Computed values

Q: What does DFT-r2SCAN give for a B20 nickel monosilicide(001) slab (film thickness 9.0 Å) (remark: doubtful: it includes the strain energy of another functional's geometry)?
A: The surface energy per unit area is 1.00 J m⁻².

Q: What does PET-OMat-S (machine-learned potential) give for HfTiGe2Si2 (F222)?
A: The cell volume per atom is 16.2 Å³ per atom.

Task: estimate the r2SCAN+D3(BJ) result for Va_In^× in trigonal ordered In0.5Ga0.5P (P3m1) (vs. pure elements, 36 atoms/cell) (remark: doubtful: it includes the strain energy of another functional's geometry).
Answer: E_f 4.46 eV

Task: estimate the DFT-PBE result for a monoclinic Au1 Cu1 Hf2 Zr2(100) slab (C2/m) (film thickness 22.5 Å).
Answer: electronic density of states near the Fermi level (within about 0.2 eV) 0.937 states/eV per atom

Task: estimate the DFT (LDA) result for Te_Bi^× in trigonal Bi2 Pb2 Te5 (P-3m1) (vs. pure elements, 36 atoms/cell) (remark: doubtful: it includes the strain energy of another functional's geometry).
Answer: E_f 1.07 eV

Q: What does DFT-PBE give for the (11-20) surface of CuPt-ordered In2AsSb (R3m) (11.1 Å film)?
A: The electron affinity χ is 4.10 eV.

Q: What does DFT-PBE give for monoclinic Ge3 S1 Se1 Te1 (Cm) (remark: doubtful)?
A: The lattice parameter along the a axis is 7.455 Å.

Task: estimate the DFT-PBEsol result for the (100) surface of SrNi2Ge2 (I4/mmm) (8.4 Å film).
Answer: work function 3.97 eV

Q: What does PBE+D3(BJ) give for a nanosheet of monoclinic Bi1 Sb1 Te3 (P2/m) (thickness 1 layer)?
A: The ionisation energy is 5.10 eV.

Q: What does r2SCAN+rVV10 give for Sb_Ge in orthorhombic ordered TiSi0.75Ge0.25 (Fmmm) (1-in-4 replacement) (remark: doubtful: it includes the strain energy of another functional's geometry)?
A: The substitution energy E_sub is 0.92 eV.

Task: estimate the PET-MAD-S 1.6 (machine-learned potential) result for orthorhombic Si6 Ta2 Ti1 (C222).
Answer: bulk modulus B 155 GPa

Task: estimate the HSE06@PBE result for O substituting for F (1-fold site) in TlAlF4 (I4/mcm) (1 in 16).
Answer: calculated widest band gap in the vicinity of the Fermi level 3.114 eV, calculated energy gap between occupied and unoccupied states 1.487 eV and largest atomic spin magnetic moment 0.283 μB

Q: What does DFT-PBEsol give for a trigonal C1 Hf1 N1 Nb1(11-20) slab (P3m1) (film thickness 4.6 Å)?
A: The electronic density of states near the Fermi level (within about 0.2 eV) is 0.753 states/eV per atom.

Q: What does DFT (LDA) give for InAlCTe (R3m)?
A: The harmonic mean of the directional hole effective masses is 0.209 mₑ.

Q: What does DFT-PBE give for a tetragonal Mg1 O2 Pb1(100) slab (P4/nmm) (film thickness 9.6 Å)?
A: The ionisation energy is 4.97 eV.

Q: What does DFT-r2SCAN give for a thin film exposing the (100) face of manganese aluminum germanide (approx. thickness 8 Å, Cr instead of the outermost Mn)?
A: The work function is 4.57 eV.